Calculated properties

- orthorhombic GaLuPd (Pnma, orthorhombic), r2SCAN structure, axes b < a < c: r2SCAN ⟨v$_{F}$⟩ 5.54 ×10⁵ m/s
- orthorhombic C$_{4}$OsSc$_{3}$ (Immm, orthorhombic), r2SCAN structure, axes a < b < c: PBEsol ⟨v$_{F}$⟩ 4.22 ×10⁵ m/s